{"compound": "reaction Ru(CH3)Cp(CO)2(g) + 8 CH3CH(CH3)OH(g) → Ru(s) + 8 CH3C(CH2)OH(g) + 2 CO(g) + 6 CH4(g)", "method": "RPBE//rev-vdW-DF2", "remark": "this method missed its lab check, putting depositions too far uphill", "electronic energy of reaction [eV]": 3.23, "ΔG_rxn (200 °C, each gas at 1 bar) [eV]": -2.46, "ΔG_rxn (300 °C, each gas at 1 bar) [eV]": -3.50, "ΔG_rxn (400 °C, each gas at 1 bar) [eV]": -4.53}
{"compound": "reaction MoCp(CO)2(NO)(g) + 3 NH3(g) → Mo(s) + 4 HCN(g) + 3 CO(g) + 5 H2(g)", "method": "r²SCAN+rVV10//rev-vdW-DF2", "remark": "this method missed its lab check, putting depositions too far uphill", "electronic energy of reaction [eV]": 10.12, "ΔG_rxn (200 °C, each gas at 1 bar) [eV]": 3.35, "ΔG_rxn (300 °C, each gas at 1 bar) [eV]": 2.23, "ΔG_rxn (400 °C, each gas at 1 bar) [eV]": 1.10}